| Formula | Symmetry | Case | Theory | Interatomic distance d_H–Y from the defect H, averaged over 4 adjacent Y atoms [Å] |
|---|---|---|---|---|
| cubic Y$_2$O$_3$ | Ia$\bar{3}$ | Hf$_\text{Y}$-H$_\text{i}$ complex, charge -1, C1 symmetry | PBEsol at r2SCAN's lattice | 2.315 |